| Compound | System | Theory | Remark | Result |
|---|---|---|---|---|
| clean TiN(100) | bis(ethylcyclopentadienyl)ruthenium adsorbed on a full inhibitor layer of methanethiol (bound by MeSH → CH3S* + ½ H2; 6.2 per nm²), less one molecule per cell,, A = 1.78 nm² per cell | transition-state theory on optB88-vdW//r2SCAN+rVV10 | not checked against measurements; with estimated vibrations | activation energy of non-dissociative desorption at 250 °C (Arrhenius) 0.73 eV; log10 of the rate constant for non-dissociative desorption in s⁻¹ at 150 °C 9.6; log10 of the rate constant for non-dissociative desorption in s⁻¹ at 250 °C 11.2; log10 of the rate constant for non-dissociative desorption in s⁻¹ at 350 °C 12.4 |
| polar Pca2₁ ZrO2 containing Y on 6.25% of cation sites together with compensating O-site vacancies on 1.56% of O sites | (111) epitaxial film, biaxial strain of -2%, alloy modelled by one Zr30Y2O63 SQS, spatially uniform switching by oxygen transit through the metal planes, via Pbcm | DFT-PBEsol | the same calculation in r2SCAN+rVV10 missed its lab check; real films switch at far lower fields | intrinsic switching field from the maximum slope of the energy path, forward 14.1 MV/cm; intrinsic coercive field from the maximum slope of the switching path, backward 13.3 MV/cm |
| gas-phase dissociative electron attachment e⁻ + TiEtCl2 → TiCl2 + C2H5⁻ | - | PBE0-D3(BJ)//ωB97X-D3(BJ) | not checked against measurements | thermochemical onset at 0 K 2.71 eV |
| 3C-gallium(III) phosphide | O-for-P substitution (O_{P}), μ_tot(q = +1) = 0 μB, μ_tot(q = 0) = 1 μB | DD-r2SCAN | this level is far from its measurements; such values missed their lab check | relaxation energy in charge state +1, from the equilibrium geometry of charge state 0 0.46 eV; Huang-Rhys parameter for charge state +1, from the relaxed geometry of charge state 0 26; effective mode energy in charge state +1, one-dimensional +1/0 configuration coordinate 17 meV; relaxation energy in charge state 0, from the equilibrium geometry of charge state +1 0.33 eV; Huang-Rhys parameter for charge state 0, from the relaxed geometry of charge state +1 19; effective mode energy in charge state 0, one-dimensional +1/0 configuration coordinate 16 meV |
| the 180° domain wall on (31-40) in wurtzite BeO | an IDB* with a kink every 3½ cells, whose step moves those kinks, at +2% biaxial strain across the polar axis | r2SCAN+rVV10 | not checked against measurements | areal energy density of the domain wall 231.9 mJ/m²; energy barrier for domain-wall motion by one step, per unit area 128.9 mJ/m²; critical field for barrierless motion of the entire domain wall at 0 K 33 MV/cm; ΔP across the domain wall 237.6 μC cm⁻² |
| an isolated pair of neutral Cu and Os atoms | lowest electronic state found, relative to the separate atoms | scalar-relativistic r2SCAN | not checked against measurements; lacks spin-orbit coupling, which matters here | interaction energy at a separation of 1 Å 151.2 eV; interaction energy at a separation of 1.1 Å 92.27 eV; interaction energy at a separation of 1.2 Å 56.68 eV; interaction energy at a separation of 1.3 Å 34.91 eV; interaction energy at a separation of 1.4 Å 21.46 eV; interaction energy at a separation of 1.5 Å 12.76 eV |
| surface reaction AlH3Cl(ads) + MoCl4(ads) → MoHCl4(ads) + AlH2Cl(ads) on Mo(110) | - | optB88-vdW//rev-vdW-DF2 | this method puts whole depositions too far uphill; a bond is so stretched that an adsorbate may be little more than its pieces | reaction energy relative to isolated adsorbed species, without coadsorbate interactions 0.60 eV |
| amorphous TiO2 with 4.1 OH per nm², carrying the product of O-H* + MoF6 → O-MoF5* + HF (with that O pulled off the surface in the product's settled form) | H2 adsorbed, A = 1.46 nm² per cell | r2SCAN+rVV10 | one patch of a glass that a learned potential made; the precursor's own reaction is doubtful; the reference surface relaxed to a lower form | Δμz of the cell on adsorption, with z along the outward normal and positive meaning positive end outward 0.00 e Å; ZPE correction to the adsorption energy 0.03 eV; harmonic adsorption entropy at 250 °C and 1 bar -48 J/(mol K) |